Computed values

SnPtS2Se2 (P2/m, monoclinic) / r2SCAN+rVV10 / calculated band gap: 0.93 eV
Si2CGe(11-20) (R3m, rhombohedral), 6.6 Å thin film / LDA / average DOS within approximately ±0.2 eV of the Fermi level: 0.330 states/eV per atom
Mg3Au, (0001) film, about 8 Å thick, with In for the outermost Mg / LDA+SOC / average DOS within approximately ±0.2 eV of the Fermi level: 0.368 states/eV per atom
ordered Al0.25Ga0.75P (P-43m, cubic) / PET-MAD-S 1.6 (machine-learned potential) / longitudinal sound velocity v_l (polycrystalline): 6.253 km/s / isotropic aggregate V_S: 3.643 km/s / elastic Debye temperature θ_D: 440.9 K
InGa2P3 (I-4m2), Ge substituting for Ga, 1 in 10 / MACE-MPA-0 (machine-learned potential) / substitution energy: 1.25 eV
rhombohedral Bi(11-20) (R-3m, rhombohedral), 13.8 Å thin film / PBE+D4 / surface energy per unit area: 0.63 J/m²; vs measured: Bi (phase not stated): mean surface energy = 0.55 J/m² (523 K)
CoCuSn2(10-10) (P-3m1, trigonal), 3.4 Å thin film / r2SCAN / work function φ: 4.53 eV
Cs2SnI6 (Fm-3m), Ti substituting for Sn, 1 in 4 / LDA (remark: doubtful: it includes the strain energy of another functional's geometry) / substitution energy: -2.29 eV
ordered Sc0.75Al0.25N (R-3m, rhombohedral), V_Al^{0}, 32-atom supercell, referenced to the pure elements / PET-OMat-S (machine-learned potential) / defect formation enthalpy ΔH_f: 7.72 eV
CePtSi2(001) (Cmcm, orthorhombic), 4.2 Å thin film / PBE / net magnetic moment μ: 0.23 μ_B/atom
PtS2 (P-3m1, trigonal), atomically thin sheet, 4-layer / optB88-vdW / ionization potential: 5.61 eV
HfWO5 (Pmc21) / PBE+U (remark: doubtful) / hole effective mass (harmonic mean over directions): 2.846 mₑ
ZrNiSi2(010) (Pmn21, orthorhombic), 17.2 Å thin film / PBE / average DOS within approximately ±0.2 eV of the Fermi level: 0.448 states/eV per atom
GaInAlN3 (C2/m) / PBEsol / unit cell dimension a: 15.93 Å / lattice parameter b: 3.046 Å / c: 5.301 Å / density: 6.939 g/cc / average distance from each atom to its closest neighbor: 2.106 Å / cell angle beta (conventional cell): 109.4 degrees
Al3As2Sb (I-4m2) / PBE+D3(BJ) / calculated band gap: 1.19 eV
AgCuNiSn (Pmn21, orthorhombic) / LDA / calculated band gap: 0.00 eV
Cs4HfZrI8Br4 (C2/m, monoclinic) / PBEsol / mean atomic volume: 40.4 Å³ per atom
ordered Hf0.5Ti0.5O2(010) (P21212, orthorhombic), 7.6 Å thin film / PBE+U / EA: 3.41 eV
InAl2P3, (010) film, about 12 Å thick ({110} on the underlying cubic axes), with Sb for the outermost P / PBE / calculated band gap: 0.32 eV
C49 ZrSi2, Ge_Si (next to 4 Si and 4 Zr), 25% Ge-doped / PBE / average DOS within approximately ±0.4 eV of the Fermi level: 0.265 states/eV per atom
TiAsCl (P3m1, trigonal) / PBE+D3(BJ) / hole effective mass (harmonic mean over directions): 1.663 mₑ / modulus of rigidity (Hill average): 24.74 GPa / aggregate Young's modulus Y (VRH): 60.53 GPa / elastic modulus C11: 105.8 GPa / elastic modulus C12: 24.67 GPa
BiSbSe2Te, I_Te in a sheet, 1 in every 7 substituted / PBEsol / substitution energy: -0.05 eV
ZrSe (P63/mmc, hexagonal) / PBE / average DOS within approximately ±0.4 eV of the Fermi level: 0.418 states/eV per atom
Hf6ZrC7 (R-3m, rhombohedral), Sc_Hf (site 2 of 3), 5.56% Sc-doped / PBE / average DOS within approximately ±0.4 eV of the Fermi level: 0.161 states/eV per atom